Ga4Al3As7 (P1), neutral Al-on-Ga antisite (site 1 of 2), 42-atom cell, from the pure elements / DFT-PBEsol / E_f -0.25 eV
Sc5Ru4Ga (P4/mmm), neutral Sc vacancy (site 3 of 3), 40-atom cell / OFR2 / mean density of states in a window of roughly ±0.4 eV centred on EF 0.766 states/eV per atom
CuGeAsS (R3m), (11-20) surface, 9.6 Å film / r2SCAN+SOC / electron affinity (EA) 4.74 eV
monoclinic VPt₂S₄Te₂ (No. 12), nanosheet, 2-layer-thick film / HISS / mean density of states in a window of roughly ±0.2 eV centred on EF 0.055 states/eV per atom / largest atomic spin magnetic moment 1.827 μ_B
trigonal RuRh₂Co₂ (No. 156) / MACE-MPA-0 (machine-learned potential) / C44 93.21 GPa / Poisson's ratio νH in the Hill approximation 0.289
Pb7HgTe8 (Pmmm), Al substituting for Pb (site 2 of 4), 1 in 14 / DFT-r2SCAN / a-axis length 4.540 Å / length of lattice vector b 6.441 Å / length of lattice vector c 18.38 Å / average distance from the dopant site to its 6 nearest neighbors 2.907 Å / relative change in volume per atom -1.454 %
orthorhombic Si₆CGe₅ (No. 21), neutral O interstitial defect (Oᵢ), simulation box of 24 atoms / DFT (LDA) / calculated largest gap near EF 0.264 eV / calculated E_LUMO − E_HOMO 0.264 eV
Co3Ga2Ge2 (Immm), (100) surface, 5.8 Å film / optB88-vdW / WF 4.94 eV
orthorhombic CaTi₂O₄ (No. 63), Li-for-Ti substitution (Li_Ti), 1 in every 12 substituted / DFT-HSE06 / mean density of states in a window of roughly ±0.4 eV centred on EF 0.094 states/eV per atom
YPt2Al (R-3m), (11-20) surface, 4.3 Å film / DFT-HSE06 / calculated Eg 0.00 eV
hexagonal Ca₃AuIn₃Ge₂ (No. 189) / optB88-vdW (remark: doubtful: it includes the strain energy of another functional's geometry) / E_f -0.61 eV per atom
tetragonal Bi₂O₂Te (No. 139), Ga-for-Bi substitution (Ga_Bi), 1 in every 10 substituted / DFT-r2SCAN / ΔE_sub -0.07 eV
(101) tetragonal Cr₂CoB₂ surface (No. 127), slab thickness = 5.2 Å / DFT-r2SCAN / mean density of states in a window of roughly ±0.2 eV centred on EF 0.553 states/eV per atom / spin polarization near EF 46.99 % / largest atomic spin magnetic moment 3.124 μ_B
Au2Ag7InSn2 (P3m1), neutral In vacancy, 48-atom cell, from the pure elements / r2SCAN+SOC (remark: doubtful: it includes the strain energy of another functional's geometry) / E_f 0.07 eV
LiScTe2 (Pnnm) / DFT-HSE06 / cell volume per atom 25.4 Å^3/atom
Ba2Mg6Sn3 (P-62m), (10-10) surface, 22.7 Å film / HISS / WF 3.05 eV
tetragonal InAsS₄ (No. 82) / DFT-HSE06 / calculated largest gap near EF 3.078 eV / calculated E_LUMO − E_HOMO 3.078 eV
trigonal Sr₃Ga₃Ge₂TaO₁₄ (No. 150), Al-for-Ge substitution (Al_Ge), 1 in every 4 substituted / r2SCAN+rVV10 / net magnetic moment of the simulation cell (spin only) 1 μ_B / largest atomic spin magnetic moment 0.416 μ_B
orthorhombic AgAu₃Ga₃ (No. 42) / DFT-r2SCAN (remark: doubtful: the cell and its end members may not have kept one structure) / mixing energy relative to Ag₄Ga₃ and Au₄Ga₃ in the I4mm structure -34.37 meV per atom
cubic TiMnIrGe (No. 216), neutral Ge-on-Ir antisite defect (Ge_Ir), simulation box of 32 atoms / optB86b-vdW / net magnetic moment of the simulation cell (spin only) 0.932 μ_B / largest atomic spin magnetic moment 0.161 μ_B
monoclinic Fe₂Ni₅ (No. 12) / EAM (force field) / cell volume per atom 10.5 Å^3/atom
monoclinic KAuCdS₂ (No. 13), Se-for-S substitution (Se_S), 1 in every 12 substituted / DFT-HSE06 / calculated largest gap near EF 2.927 eV / calculated E_LUMO − E_HOMO 2.927 eV
Ga3Al5P7As (R3m), neutral Ga vacancy (site 2 of 3), 48-atom cell, from the pure elements / DFT-PBEsol / E_f 4.56 eV
(010) orthorhombic HfTi₂GeO₈ surface (No. 71), slab thickness = 9.7 Å / DFT-r2SCAN / surface energy σ 1.18 J/m2